Simulation summary

crystal & space group & case & theory & remark & result \\
\hline
ordered Mg2.5Cd0.5Zn2Sn & I4/mmm & (001)-plane biaxial strain: +2.4% & r2SCAN meta-GGA & - & a 4.532 Å; lattice constant c 23.36 Å; mass density 5.073 g/cc; average nearest-neighbor distance ⟨d_NN⟩ 2.910 Å; smallest first-neighbour distance of magnesium 2.840 Å; longest center-to-vertex distance in the Mg coordination polyhedron 3.264 Å \\
Ba2NSbZn & P4/mmm & - & optB88-vdW & without LO-TO splitting & highest-frequency Γ mode without LO–TO splitting 264 cm^-1 \\